Simulation summary

Task: estimate the r2SCAN+rVV10 result for Rh2CuSb in I4/mmm.
Answer: mean formation energy of a set of vacancies 1.03 eV

Q: What does r²SCAN give for the Pd4Y (105) surface in Imma?
A: The meta-GGA (r2SCAN) adsorption energy for *O is 0.37 eV, the adsorption energy of CO calculated with the r²SCAN functional is -2.07 eV and the r²SCAN adsorption energy difference ΔE_O − ΔE_CO is 2.432 eV.